Calculated properties

SiOCH model surface of methylated a-SiO$_{2}$ (2.8 Si-CH$_{3}$/nm², 1.4 OH/nm²), reaction O-[C3H9Si]* + HfCl4 → O-HfCl3* + [C3H9Si]Cl at a full inhibitor layer of (dimethylamino)trimethylsilane (bound by SiMe3(NMe2) + H* → SiC3H9* + C2H7N; 0.7 per nm²), A = 1.45 nm², P = 10 Pa | transition-state theory on optB88-vdW//r2SCAN+rVV10 (remark: not checked against measurements; one patch of a glass that a learned potential made; the slab may have a lower form; with estimated vibrations) | log10 of the net rate per site in s⁻¹ at 150 °C, ignoring competing reactions: -9.6 | log10 of the net rate per site in s⁻¹ at 250 °C, ignoring competing reactions: -7.8 | log10 of the net rate per site in s⁻¹ at 350 °C, ignoring competing reactions: -6.5
chlorine interstitial (Cl_i) in a-InGaZnO$_{4}$ quenched at a rate of 270 K/ps, charge -1, as a chloride ion, with Cl bonded to In at 2.48 Å, In at 2.90 Å | r2SCAN (remark: a learned potential made the glass) | highest harmonic vibrational frequency of the defect atoms (host fixed): 262 cm-1 | Bader partial charge on that chlorine: -0.67 e
monoclinic HfO2 (space group P21/c), Mg on Hf's site, net spin 1 μB at charge +1 and 0 μB at charge 0 | r2SCAN (remark: the same atoms are lower as another defect; such barriers missed their lab check, and real ones can be far lower) | classical barrier to electron trapping by the defect in charge state +1, from configuration-coordinate curves: 1.94 eV
bare Mo(110) slab, C atom (in C10H24MoN3; bonded to 3 H and N; one of 2 alike) of reacted Mo(NtBu)2(NMe2)2 (split into C10H24MoN3 (on Mo) and C2H6N (on Mo)), surface concentration Γ = 0.65 nm⁻² | r2SCAN on r2SCAN+rVV10 geometries (remark: other products may be lower) | Bader effective charge of carbon in the ground state: 0.34 e | Q$_{Bader}$ of C (final state, incl. core-hole charge): -0.76 e | ΔN$_{Bader}$ of the adsorbate (core-hole state minus ground state, overestimates charge transfer): 0.62 | range (max − min) of C 1s shifts over like atoms in the initial-state approximation: 0.21 eV
bare Ru(0001) slab, Cl atom (bonded to B, and to Ru of the surface; one of 3 alike) of intact adsorbed BCl3, surface concentration Γ = 0.99 nm⁻² | r2SCAN on r2SCAN+rVV10 geometries (remark: at best metastable, as a reacted form is lower) | Bader effective charge of chlorine in the ground state: -0.60 e | Q$_{Bader}$ of Cl (final state, incl. core-hole charge): -0.06 e | ΔN$_{Bader}$ of the adsorbate (core-hole state minus ground state, overestimates charge transfer): 0.62
Si(100)-(2×1) with the dangling bond of every dimer atom saturated by one Cl, C atom (in C4H10Ga; bonded to 2 H, C and Ga; one of 2 alike) of reacted GaEt3 (split into C4H10ClGa (with Cl from the slab, with no bond to the surface) and C2H5 (on Si)), surface concentration Γ = 0.85 nm⁻² | r2SCAN ΔSCF on r2SCAN+rVV10 geometries (remark: not checked against measurements; other products may be lower) | core-level C 1s binding-energy shift (relative to C bonded to 2 H, C and Ga in gaseous GaEt3): -0.65 eV | initial-state part of the C 1s shift (relative to C bonded to 2 H, C and Ga in gaseous GaEt3): 0.54 eV | final-state (screening) part of the C 1s shift (relative to C bonded to 2 H, C and Ga in gaseous GaEt3): -1.19 eV
ruthenium monosilicide (space group Pm$\bar{3}$m) | r2SCAN | Bader charge of Si (on the site beside 8 Ru and 6 Si): 0.82 e | Bader charge of Ru (on the site beside 8 Si and 6 Ru): -0.82 e
antipolar orthorhombic (Pbca) ZrO2 with La on 12.5% of the cation sites and compensating vacancies on 3.12% of the O sites, with the dopants filling adjacent cation planes in turn, normal to the polar phase's a axis, fully relaxed Zr$_{28}$La$_{4}$O$_{62}$ supercell | HSE06 on r2SCAN+rVV10 geometries (remark: not checked against measurements) | computed band gap E$_{g}$ (counting any defect levels): 5.19 eV
beta-Si3N4 (space group P63/m), Si on N's site, charge 0, spin 1/2, on the N site with 3 Si at a mean 1.73 Å, about C3h symmetry, nucleus: Si with 3 Si at 2.12 Å, part of the defect and with the most spin | DD-PBE0 on HSE06 geometries (remark: this charge is never the stable one) | N↑ − N↓ in the atom's Voronoi cell: 0.565 electrons
aqueous cleavage of the Ge-O bond of GeH2(GeH3)-OH (a cluster model of germanium) by HF with H3O⁺, associative mechanism, 3 additional explicit waters, preformed etchant complex at 1 mol/L | ωB97M-V/SMD//B3LYP-D4 (remark: this method missed its lab check; rough, as its top isn't a saddle) | activation free energy at 25 °C (largest rise from the reactants or any earlier minimum): 14.3 kJ mol⁻¹ | per-bond log10 TST rate (rate in s⁻¹) for 1 M preassociated etchant at T = 25 °C: 10.3
Pca2₁ ZrO$_{2}$ with In on 12.5% and Nb on 12.5% of the cation sites, fully relaxed at zero stress, one Zr$_{24}$In$_{4}$Nb$_{4}$O$_{64}$ special quasirandom structure, uniform switching path that exchanges the polar and spacer layers | r2SCAN+rVV10 | mean anion displacement relative to the cations: 0.568 Å | path-averaged Z* per anion: -1.97 e